compound	case	method	remark	isotropic ²⁹Si hyperfine coupling a [MHz]	axial ²⁹Si hyperfine coupling b (A∥ = a + 2b) [MHz]
silicon-I	B–Ga defect pair (B_Si–Ga_Si), charge -1, spin 1/2, about C3v symmetry, nucleus: Si with 4 Si at 2.36 Å, 6.47 Å from the atom with the most spin, mean of 3 alike	r2SCAN on HSE06 geometries	probably depends on the cell's size; the isotropic part lacks core polarization	-3.66	-1.78